DFT results

gaseous Rh(thd)(CO), name: carbonyl(2,2,6,6-tetramethyl-3,5-heptanedionato)rhodium | binary-encounter-Bethe (BEB) theory on Hartree-Fock orbitals with an ωB97M-V threshold (remark: not checked against measurements; Hartree-Fock's electronic state may differ from DFT's) | peak total electron-impact ionisation cross-section 36.8 Å² | energy of the electron-impact ionisation cross-section maximum 82 eV
gaseous Fe(CO)3(OH2), name: aquatricarbonyliron | binary-encounter-Bethe (BEB) theory on Hartree-Fock orbitals with an ωB97M-V threshold (remark: not checked against measurements; Hartree-Fock's electronic state may differ from DFT's) | peak total electron-impact ionisation cross-section 13.1 Å² | energy of the electron-impact ionisation cross-section maximum 99 eV
gaseous Nb(NtBu)(OH)3, name: (tert-butylimido)trihydroxoniobium | binary-encounter-Bethe (BEB) theory on Hartree-Fock orbitals with an ωB97M-V threshold (remark: not checked against measurements; Hartree-Fock's electronic state may differ from DFT's) | peak total electron-impact ionisation cross-section 21.4 Å² | energy of the electron-impact ionisation cross-section maximum 83 eV
gaseous Si2Me6, name: hexamethyldisilane | binary-encounter-Bethe (BEB) theory on Hartree-Fock orbitals with an ωB97M-V threshold (remark: not checked against measurements) | peak total electron-impact ionisation cross-section 24.2 Å² | energy of the electron-impact ionisation cross-section maximum 70 eV
gaseous MnS2, name: manganese disulfide | binary-encounter-Bethe (BEB) theory on Hartree-Fock orbitals with an ωB97M-V threshold (remark: not checked against measurements; its ionization threshold is unsure; Hartree-Fock's electronic state may differ from DFT's; spin-contaminated) | peak total electron-impact ionisation cross-section 10.5 Å² | energy of the electron-impact ionisation cross-section maximum 62 eV
gaseous MnBr(CO)5, name: bromopentacarbonylmanganese | binary-encounter-Bethe (BEB) theory on Hartree-Fock orbitals with an ωB97M-V threshold (remark: not checked against measurements; its ionization threshold is unsure; Hartree-Fock's electronic state may differ from DFT's) | peak total electron-impact ionisation cross-section 19.4 Å² | energy of the electron-impact ionisation cross-section maximum 90 eV
gaseous RhCl(CO), name: carbonylchlororhodium | binary-encounter-Bethe (BEB) theory on Hartree-Fock orbitals with an ωB97M-V threshold (remark: not checked against measurements; Hartree-Fock's electronic state may differ from DFT's; a ground state's spin is unsure) | peak total electron-impact ionisation cross-section 10.8 Å² | energy of the electron-impact ionisation cross-section maximum 80 eV
gaseous HfCp(NH2)2, name: diamido(cyclopentadienyl)hafnium | binary-encounter-Bethe (BEB) theory on Hartree-Fock orbitals with an ωB97M-V threshold (remark: not checked against measurements; Hartree-Fock's electronic state may differ from DFT's) | peak total electron-impact ionisation cross-section 21.0 Å² | energy of the electron-impact ionisation cross-section maximum 72 eV
gaseous SbH2Ph, name: dihydrido(phenyl)antimony | binary-encounter-Bethe (BEB) theory on Hartree-Fock orbitals with an ωB97M-V threshold (remark: not checked against measurements) | peak total electron-impact ionisation cross-section 17.9 Å² | energy of the electron-impact ionisation cross-section maximum 67 eV
gaseous OsBr3, name: osmium tribromide | binary-encounter-Bethe (BEB) theory on Hartree-Fock orbitals with an ωB97M-V threshold (remark: not checked against measurements; Hartree-Fock's electronic state may differ from DFT's) | peak total electron-impact ionisation cross-section 15.9 Å² | energy of the electron-impact ionisation cross-section maximum 66 eV
gaseous InMe(PH3), name: methyl(phosphine)indium | binary-encounter-Bethe (BEB) theory on Hartree-Fock orbitals with an ωB97M-V threshold (remark: not checked against measurements) | peak total electron-impact ionisation cross-section 12.8 Å² | energy of the electron-impact ionisation cross-section maximum 64 eV
gaseous Mo(C6H6), name: (benzene)molybdenum | binary-encounter-Bethe (BEB) theory on Hartree-Fock orbitals with an ωB97M-V threshold (remark: not checked against measurements; Hartree-Fock's electronic state may differ from DFT's) | peak total electron-impact ionisation cross-section 22.5 Å² | energy of the electron-impact ionisation cross-section maximum 64 eV
gaseous AsClBr, name: bromochloroarsenic | binary-encounter-Bethe (BEB) theory on Hartree-Fock orbitals with an ωB97M-V threshold (remark: not checked against measurements) | peak total electron-impact ionisation cross-section 10.7 Å² | energy of the electron-impact ionisation cross-section maximum 62 eV
gaseous InCl2, name: indium dichloride | binary-encounter-Bethe (BEB) theory on Hartree-Fock orbitals with an ωB97M-V threshold (remark: not checked against measurements) | peak total electron-impact ionisation cross-section 10.1 Å² | energy of the electron-impact ionisation cross-section maximum 71 eV
gaseous MoO2MeCl, name: chloro(methyl)dioxomolybdenum | binary-encounter-Bethe (BEB) theory on Hartree-Fock orbitals with an ωB97M-V threshold (remark: not checked against measurements; Hartree-Fock's electronic state may differ from DFT's) | peak total electron-impact ionisation cross-section 11.6 Å² | energy of the electron-impact ionisation cross-section maximum 86 eV
gaseous V(SH)2, name: bis(sulfanyl)vanadium | binary-encounter-Bethe (BEB) theory on Hartree-Fock orbitals with an ωB97M-V threshold (remark: not checked against measurements; its ionization threshold is unsure; Hartree-Fock's electronic state may differ from DFT's) | peak total electron-impact ionisation cross-section 11.9 Å² | energy of the electron-impact ionisation cross-section maximum 62 eV
gaseous Ga(dmae), name: (2-dimethylaminoethoxo)gallium | binary-encounter-Bethe (BEB) theory on Hartree-Fock orbitals with an ωB97M-V threshold (remark: not checked against measurements) | peak total electron-impact ionisation cross-section 16.7 Å² | energy of the electron-impact ionisation cross-section maximum 80 eV
gaseous CuF2, name: copper difluoride | binary-encounter-Bethe (BEB) theory on Hartree-Fock orbitals with an ωB97M-V threshold (remark: not checked against measurements; Hartree-Fock's electronic state may differ from DFT's) | peak total electron-impact ionisation cross-section 4.93 Å² | energy of the electron-impact ionisation cross-section maximum 126 eV
gaseous Fe(CO)(NO), name: carbonyl(nitrosyl)iron | binary-encounter-Bethe (BEB) theory on Hartree-Fock orbitals with an ωB97M-V threshold (remark: not checked against measurements; its ionization threshold is unsure; Hartree-Fock's electronic state may differ from DFT's; spin-contaminated) | peak total electron-impact ionisation cross-section 8.36 Å² | energy of the electron-impact ionisation cross-section maximum 99 eV
gaseous FeCl2, name: iron dichloride | binary-encounter-Bethe (BEB) theory on Hartree-Fock orbitals with an ωB97M-V threshold (remark: not checked against measurements; Hartree-Fock's electronic state may differ from DFT's) | peak total electron-impact ionisation cross-section 9.41 Å² | energy of the electron-impact ionisation cross-section maximum 72 eV
gaseous ZnCpEt, name: (cyclopentadienyl)(ethyl)zinc | binary-encounter-Bethe (BEB) theory on Hartree-Fock orbitals with an ωB97M-V threshold (remark: not checked against measurements) | peak total electron-impact ionisation cross-section 18.9 Å² | energy of the electron-impact ionisation cross-section maximum 76 eV
gaseous CClBr3, name: tribromochloromethane | binary-encounter-Bethe (BEB) theory on Hartree-Fock orbitals with an ωB97M-V threshold (remark: not checked against measurements) | peak total electron-impact ionisation cross-section 15.9 Å² | energy of the electron-impact ionisation cross-section maximum 66 eV
gaseous GaFI2, name: fluorodiiodogallium | binary-encounter-Bethe (BEB) theory on Hartree-Fock orbitals with an ωB97M-V threshold (remark: not checked against measurements) | peak total electron-impact ionisation cross-section 12.9 Å² | energy of the electron-impact ionisation cross-section maximum 64 eV
gaseous AlCl2(AsH3), name: (arsine)dichloroaluminium | binary-encounter-Bethe (BEB) theory on Hartree-Fock orbitals with an ωB97M-V threshold (remark: not checked against measurements) | peak total electron-impact ionisation cross-section 14.4 Å² | energy of the electron-impact ionisation cross-section maximum 62 eV